Within HSE06 on r²SCAN geometries, a Ga atom (bonded to 4 O; to 5 O without the defect; 2.17 Å from the defect) at an O vacancy (charge +2; the missing O was bonded to 2 In and 1 Ga; nearest metals Ga at 2.2 Å, In at 2.3 Å, In at 2.4 Å, Zn at 3.0 Å and In at 3.0 Å) in amorphous In-Ga-Zn-O (In:Ga:Zn = 4:1:1) (remark: such values missed their lab check; a learned potential made the glass; includes a lasting rearrangement of the glass) is found to have a gallium-71 quadrupolar coupling C_Q of -12.5 MHz.

an adsorbed Sn monomer on Si(100)-(2×1) with one H at each end of every surface dimer was studied in r²SCAN+rVV10, where its shortest adatom–H bond length at the saddle point of the hop with the lowest activation energy equals 2.06 Å, its transition-state height above the clean surface's topmost atom, for the lowest-barrier hop equals 1.09 Å, its atoms-in-molecules (AIM) charge at the saddle point of the minimum-barrier hop equals 0.26 e and its abs(μ_spin) on the adatom (Hirshfeld, easiest-hop saddle) equals 1.10 Bohr magnetons.

A Si atom (bonded to 1 H at 1.48 Å and 3 Si at 2.32 to 2.33 Å; bonded to the added H; 2.1 Å into the Si from the interface) at a Si vacancy with added 2 H (charge -1; spin moment 1 μB; 3.4 Å into the Si from the interface) in a stack of SiO2 on (001) silicon (model 3) was studied in HSE06 ΔSCF (remark: atoms' shifts narrowly missed their lab check; one small model of the interface; the mean of any spin-split line; the frozen core made Si's shifts 12% too large in test molecules), where its silicon 2p core-electron binding energy relative to its average inside the Si with the defect absent equals -0.55 eV.

A complex of a phosphorus-on-silicon substitution and the silicon vacancy in zircon-type HfSiO4 (charge -3, atom: P with 4 O at 1.53 to 1.54 Å, part of the defect) was studied in r²SCAN ΔSCF (remark: such values missed their lab check, which had only other elements), where its P 2p core-level shift with respect to P_Si in the +1 charge state equals -1.01 eV, its P 2p initial-state CLS vs. P_Si (q = +1) equals -1.02 eV and its final-state component of the P 2p CLS (vs. P_Si with q = +1) equals 0.01 eV.

A titanium-on-yttrium substitution in C-type Y2O3 (charge +2, spin 1/2, on the Y site with 6 O at a mean 2.28 Å, about C1 symmetry, nucleus: O with 3 Y at 2.25 to 2.36 Å, with the most spin) was studied in DD-PBE0 on HSE06 geometries, where its isotropic part of the ¹⁷O hyperfine tensor equals -42.3 MHz, its uniaxial hyperfine constant b of the oxygen-17 nucleus (A∥ = a + 2b) equals -123 MHz, its nuclear quadrupole coupling constant of ¹⁷O equals -15.1 MHz and its ∫(ρ↑ − ρ↓) dV over the atom's Voronoi cell equals 0.832 electrons.

the gas-phase silylation Mo((CH3)3CN)2Cl2 + SiH4 → Mo((CH3)3CN)2(SiH3)Cl + HCl was studied in ωB97M-V//ωB97X-D3(BJ), where its κ_Eckart (highest TS, 100 °C) equals 1.2, its κ_Eckart (highest TS, 200 °C) equals 1.1, its κ_Eckart (highest TS, 300 °C) equals 1.1 and its κ_Eckart (highest TS, 400 °C) equals 1.1.

Within ωB97X-D3(BJ), the reactant complex of the protolysis reaction MoOCl3 + HN(CH3)2 → MoO(N(CH3)2)Cl2 + HCl in the gas phase (spin-1/2 state) is found to have an entropy relative to the separated reactants at 298 K and 1 bar of -188.1 J/(mol K), a q_Hirshfeld (first reactant fragment) of -0.27 e and a net unpaired spin population on the atoms from the first reactant of 0.98.

Within r²SCAN+rVV10, an N atom (bonded to 2 C and Zr) of intact adsorbed ZrCp(NMe2)3 on Ge(100)-p(2×2) (clean, buckled dimers) (coverage = 0.78/nm2) is found to have a shortest N–C bond of 1.44 Å, a largest bond length d(N–C) of 1.45 Å, an internuclear distance of the nitrogen-zirconium bond of 2.00 Å and a height along the surface normal, measured from the adsorbate-free slab's topmost heavy atom of 3.4 Å.

Within r²SCAN on r²SCAN+rVV10 geometries, a Zr atom (in a molecule with no bond to the surface; bonded to 4 N) of intact adsorbed Zr(NEtMe)4 on α-cristobalite SiO2(101) surface with 4.9 single silanol groups per nm² (coverage = 0.61/nm2) (remark: at best metastable, as a reacted form is lower) is found to have a net Bader charge of the zirconium atom in the ground state of 2.32 e, a Bader charge of Zr with the core hole (hole charge included) of 2.22 e and a Bader electron gain ΔN of the adsorbate in response to core ionization (overestimates the transferred charge) of 0.07.

A complex of a barium-on-hafnium substitution and lithium in an interstitial position in monoclinic HfO2 (charge -1, atom: Ba with 8 O at 2.37 to 3.28 Å, part of the defect) was studied in r²SCAN, where its net Bader charge on Ba in the ground state equals 1.57 e.

one Ca atom on free-standing single-layer 1T-PtSe2 with one Pt atom removed was studied in HSE06+rVV10 on r²SCAN+rVV10 geometries (remark: not checked against measurements; the atom pulls one of the sheet's from its place; leaving the opening costs more), where its through-sheet diffusion barrier from above, starting at the landing site equals 1.75 eV and its energy barrier for penetration through the sheet from below, measured from the landing site equals 1.57 eV.

A surface Zr atom (bonded to 6 O, and to O of the adsorbate; 1.2 Å below the adsorbate-free surface's top heavy atom) beside adsorbed atomic O on hydroxylated monoclinic ZrO2(-111) surface (4.5 bridging OH/nm²) (coverage = 0.75/nm2) was studied in r²SCAN ΔSCF on r²SCAN+rVV10 geometries (remark: its lab check passed, but had no case like this; a bond of the surface opens; less sure for a transition metal in a compound), where its binding energy offset of the zirconium 3d5/2 photoemission peak from the substrate's own peak equals 0.50 eV, its initial-state contribution to the substrate-referenced zirconium 3d5/2 binding-energy shift equals 0.39 eV and its Zr 3d5/2 final-state shift vs. the substrate line equals 0.11 eV.

An O atom (bonded to 1 Ga and 3 Zn; 3.01 Å from the defect) at an O vacancy with one H 2.3 Å away (charge -1; as H on metal; the missing O was bonded to 1 Ga and 3 Zn; the metals nearest to the vacant site are Zn at 1.3 Å, Ga at 1.5 Å, Zn at 2.0 Å, Zn at 2.4 Å and Zn at 3.5 Å) in amorphous Ga-Zn-O with Ga:Zn = 1:5 was studied in r²SCAN (remark: such values missed their lab check; a learned potential made the glass; metals trap two of the electrons, and in HSE06 such forms are almost never as stable as charge +1), where its ¹⁷O quadrupolar coupling constant C_Q equals 2.45 MHz and its quadrupolar asymmetry parameter ηQ equals 0.61.

adsorbed Pd atom (Pd_ad) on free-standing monolayer 1T-SnSe2 was studied in dielectric-dependent range-separated hybrid r²SCAN, where its ground-state charge for electron chemical potential at midgap equals 0.00 e, its maximum stable charge state equals 1 e and its most negative stable charge state equals 0.00 e.

Within r²SCAN+rVV10, a short-circuited metal-insulator-metal stack (metal: Ag(111), insulator: wurtzite Ga0.67Sc0.33N(0001)) (8-cation-layer monodomain film, zigzag-chain ordering of the minority cation, abrupt interfaces, face-centered cubic silver strained to match) (remark: not checked against measurements) is found to have an out-of-plane polarization change ΔPz from the layered hexagonal phase to the film-center structure at zero field of 111.4 μC cm⁻², an electric flux density D at mid-thickness of the film of 108.9 μC cm⁻², an out-of-plane strain ε33 at the film's midplane (reference: bulk at the same in-plane lattice) of -0.2 % and an avg. out-of-plane polar cation–anion offset (bulk) of 0.58 Å.

Within r²SCAN+rVV10 with HSE06 band edges, a strontium-on-aluminum substitution in AlSb (atoms exchanged with reservoirs of the pure elements) (remark: not converged with the cell's size; not checked against measurements) is found to have a formation energy ΔEf with the Fermi level at the center of the bandgap of 0.57 eV and an energetically most favorable charge state, Fermi level halfway between VBM and CBM of -1 e.

gaseous RhI(CO)3 (name: tricarbonyliodorhodium) was studied in binary-encounter-Bethe (BEB) theory on G0W0 levels//ωB97X-D3(BJ) (remark: not checked against measurements), where its maximum total electron-impact ionization cross section equals 20.1 Å² and its electron kinetic energy at the ionisation cross-section peak (E_peak) equals 76 eV.

Within PBEsol, indium in an interstitial position in cubic Sc2O3 (at the energy minimum of the migration path) (remark: a rival form or path lies close; not checked against measurements) is found to have a lowest principal value of the elastic dipole tensor for q = +1, EF = E_VBM (positive = expansive) of 19.1 eV, a P2 (principal elastic dipole components ordered P1 ≤ P2 ≤ P3, positive = expansive), q = +1, EF = E_VBM of 19.1 eV and a P_max(q = +1, EF = E_VBM), largest eigenvalue of the elastic dipole tensor (positive = expansion) of 21.5 eV.

Within r²SCAN+rVV10//rev-vdW-DF2, CH3N(CH3)CH2CHNCH3 adsorbed on the Al-terminated NiAl(100) surface (remark: the same calculation in rev-vdW-DF2 missed its lab check) is found to have an adsorption energy (negative values indicate binding) of -3.74 eV and a formation energy referenced to gas-phase CH4, NH3 and H2 of 3.03 eV.

a 5-atom Ta cluster on bare CoSi2(111), ending in a Si-Co-Si trilayer (lowest form found, unreacted with the surface) was studied in RPBE (remark: the same calculation in r2SCAN+rVV10 missed its lab check; a larger cell may hold a lower, longer shape), where its binding energy per atom relative to isolated adatoms (positive = bound) equals -0.77 eV, its energy per atom relative to the bulk metal equals 0.74 eV and its Eb/n relative to isolated gas-phase atoms (positive = bound) equals 6.74 eV.

the reaction CH3NC(CH2)NCH2* → CH3NC(CH2)N* + CH2* on Al/Cu-terminated η2-CuAl(001) (axes b < c < a) was studied in rev-vdW-DF2, where its stretched C-N bond length in the TS geometry (bond breaking) equals 2.08 Å, its imaginary frequency of the transition state (magnitude, rigid slab) equals 454 1/cm, its net Bader charge of the adsorbate at the transition state equals -2.48 e and its ZPE difference between transition state and initial state equals -0.10 eV.

A (110) slab of Rh (space group Fm-3m, cubic) (non-reconstructed) was studied in RPBE on rescaled PBEsol geometries (remark: not checked against measurements), where its surface energy σ equals 2.14 J/m^2.

Within optB86b-vdW on r²SCAN geometries, Zn migration by the vacancy mechanism in TiB2 (space group P6/mmm) (on Ti's site, paired with a vacancy of Ti) (remark: not checked against measurements; may not be converged with the cell's size) is found to have an impurity–vacancy binding energy (positive if attractive) of -0.05 eV.

Within r²SCAN with semicore states, a Ga atom (bonded to 5 O at 1.86 to 2.20 Å) in amorphous In-Ga-Zn-O (In:Ga:Zn = 3:2:1) (undefected host, quenched structure no. 8) (remark: such values missed their lab check; a learned potential made the glass; the sign means little, as η is near 1) is found to have a gallium-71 quadrupolar coupling C_Q of -4.2 MHz.

Within ωB97M-V/C-PCM//B3LYP-D4, the oxidative attack of H2SO5 on the Ge–Si bond of the GeH(OH)2–SiH3 cluster model of SiGe in water (extra explicit H2O: 3, etchant: 1 M and preassociated, oxidation: multistep) (remark: this method missed its lab check; the change with temperature is unreliable; ωB97M-V's barriers for Ge and SiGe are far above those from measured etch rates) is found to have a decadic logarithm of the Eyring–Polanyi rate per bond in s⁻¹ at 80 °C with the pre-formed etchant complex at 1 mol dm⁻³ of -0.5 and a decadic logarithm of the Eyring–Polanyi rate per bond in s⁻¹ at 130 °C with the pre-formed etchant complex at 1 mol dm⁻³ of -0.1.

Within scalar-relativistic r²SCAN, the isolated neutral Os–Hg diatomic system (lowest-lying state found, rV(r)/(Z_1Z_2) in atomic units) (remark: not checked against measurements; lacks spin-orbit coupling, which matters here) is found to have a screening function at an interatomic distance of 2 Å of 9.71e-05, a screening function at an interatomic distance of 2.2 Å of 2.94e-05, a screening function at an interatomic distance of 2.4 Å of -6.94e-07 and a screening function at an interatomic distance of 2.6 Å of -1.12e-05.

Within r²SCAN with HSE06 band edges, a bismuth-on-yttrium substitution in rhombohedral YOF (remark: spin-orbit coupling matters here, and is left out; the carriers may be the host's own; a charge may not be stable; the host's gap may be too narrow) is found to have a transition level ε(+2/+1) measured from the VBM of 0.98 eV and a transition level ε(+2/+1) measured down from the CBM of 5.66 eV.

substitutional C on the Si site near the Al2O3/4H-SiC(0001) interface (4.2 Å into the 4H-SiC from interface 1, the Si face, (0001), of 4H-SiC against Al2O3, at a site bonded to 4 C, Fermi level at the VBM of 4H-SiC, against graphite and Si) was studied in HSE06 (remark: one site in one model; not checked against measurements), where its defect formation energy in charge state 0 equals 3.81 eV.

Within LC-ωPBE-D3(BJ)/SMD//B3LYP-D4 with no outer waters, the aqueous conversion of [ReO3(C2H4O2)(OH)] (distorted trigonal bipyramidal, singlet, ligand bound by 1 carboxyl O, protonated at carboxyl O) to [ReO3(C2H3O2)(H2O)] (octahedral, singlet, ligand bound by 2 carboxyl O) (balanced by liquid water; ligand, in any protonation state: acetate) (remark: not checked against measurements) is found to have a Gibbs energy change under standard-state conditions at 25 °C of 3.9 kJ/mol.

the [RhCl(CO)2]2/AlI3/H2 thermal ALD process for RhAl on Al/Rh-terminated RhAl(110) (doses: 10 Pa for 2 s then 100 Pa for 10 s then 100 Pa for 10 s, with 5 s purges) was studied in a mean-field microkinetic model on optB88-vdW//rev-vdW-DF2 (worse than guessing on published processes) (remark: this model missed its lab check; growth from the precursor alone may be false; the model has no sink for the precursor's carbon, so any that stays limits growth; self-limited growth), where its net per-cycle Al growth at 200 °C equals 5.6 atoms/nm² and its net per-cycle Rh growth at 200 °C equals 5.7 atoms/nm².

Within LAK on r²SCAN geometries, an O atom (bonded to 3 In at 2.08 to 2.17 Å) in amorphous In-Ga-Zn oxide (In:Ga:Zn = 3:1:1) (defect-free, quenched sample 5) (remark: such values missed their lab check; a learned potential made the glass) is found to have a ¹⁷O quadrupolar coupling constant C_Q of 4.55 MHz.

Within RPBE ΔSCF on r²SCAN+rVV10 geometries, a Cl atom (in Cl3Ti; bonded to Ti, and to Ir of the surface; one of 2 alike) of the adsorbed product of the step TiCl4 → TiCl3* + Cl* on bare Ir(111) slab (coverage = 0.98/nm2) (remark: not checked against measurements; the product may have lower forms) is found to have a Cl 2p3/2 binding energy shift relative to Cl bonded to Ti in gas-phase TiCl4 (work function of the adsorbate-free surface added) of -1.94 eV.